Computed values

1. Rb2NpO2Br4 (C2/m): r2SCAN+rVV10 energy above hull 9 meV/atom, cohesive energy 4.16 eV/atom, density 4.68 g/cm³, formation energy with spin-orbit coupling -2.150 eV/atom
2. Sr3TeSe2 (P-3m1): r2SCAN+rVV10 energy above hull 15 meV/atom, cohesive energy 4.55 eV/atom, density 4.67 g/cm³, formation energy with spin-orbit coupling -2.254 eV/atom
3. pseudowollastonite-type barium germanate: r2SCAN energy above hull 0.0 meV/atom, cohesive energy 5.39 eV/atom, density 4.68 g/cm³ [lab value: BaGeO3 (hexagonal): density 4.73 g/cm³]
4. Ca2MgCrN4 (Pmn2_1): r2SCAN energy above hull 106 meV/atom, cohesive energy 4.54 eV/atom, density 3.07 g/cm³
5. CuCrF5 (C2/c): r2SCAN+U energy above hull 58 meV/atom, density 4.13 g/cm³
6. Pr(OH)3 (P63/m): r2SCAN (remark: 4f levels left out) energy above hull 0.0 meV/atom, density 4.63 g/cm³ [lab value: density 4.69 g/cm³]
7. Ba2HfZrO6 (Fm-3m): r2SCAN energy above hull 0.0 meV/atom, cohesive energy 6.94 eV/atom, density 7.22 g/cm³, formation energy with spin-orbit coupling -3.624 eV/atom
8. Y4N2SeS2 (C2/m): r2SCAN energy above hull 19 meV/atom, cohesive energy 6.01 eV/atom, density 4.44 g/cm³